Calculations on a near-interface Si dangling bond with three C back-bonds at nitrided SiO2 on polar-face 4H-SiC (0.7 Å into the 4H-SiC from interface 1, the Si face, (0001), of 4H-SiC against nitrided SiO2, total charge -1, reaction: Si-H → bare Si + H in a nearby bond) with HISS (remark: one path at one site in one model; the same calculation in HSE06 missed its lab check) yield an energy of the transition state relative to the neutral passivated site alone and an electron at the conduction edge of 4H-SiC of 4.30 eV and an energy of the final state relative to the neutral passivated site alone and an electron at the conduction edge of 4H-SiC of 4.26 eV.